| formula | system | functional | remark | result |
|---|---|---|---|---|
| a-InZnO (In:Zn = 1:2) | O atom (bonded to 2 In and 2 Zn; 2.90 Å from the defect) at an O vacancy with two H 4.1 and 4.2 Å away (charge 0; as two H on metals; the missing O was bonded to 4 In; the metals nearest to the vacant site are In at 2.3 Å, In at 2.6 Å, In at 2.6 Å, In at 2.8 Å and Zn at 3.0 Å) | r2SCAN | such values missed their lab check; a learned potential made the glass | NQCC C_Q for ¹⁷O -1.93 MHz; asymmetry parameter of the nuclear quadrupole interaction 0.76 |
| formation of C2H5* and I* from CH3CH2I* on the Rh(111) slab with EtCp preadsorbed at a surface density of 1.9 nm⁻² | lateral cell area: 1.57 nm² | optB88-vdW//rev-vdW-DF2 | the same calculation in rev-vdW-DF2 missed its lab check on clean surfaces' barriers | activation energy from the adsorbed reactant 0.36 eV; reverse Ea relative to isolated adsorbed products 1.59 eV |